DFT results

crystal & space group & theory & result \\
\hline
Rb2CaNpO6 & Fm-3m & DFT-r2SCAN & g(E$_F$) 0.91 per eV per atom \\
Ga$_6$PtRh$_5$ & Immm & DFT-r2SCAN & bulk elastic modulus 206 GPa \\